Computed values

## orthorhombic tungsten hafnium selenide WHf$_3$Se$_8$ (#25), Bi substitutional on Se (site 4 of 4), 1 out of 16
rev-vdW-DF2 results
density of states within about 0.4 eV of the Fermi level: 0.506 states/eV per atom

## rhombohedral magnesium tin arsenide Mg$_2$Sn$_2$As$_3$ (#160), neutral missing Mg atom (3-fold site), calculated in a cell of 28 atoms
DFT-PBE results
mean outward shift of the defect site's first shell of neighbours: -0.018 Å
largest shift of a host atom: 0.259 Å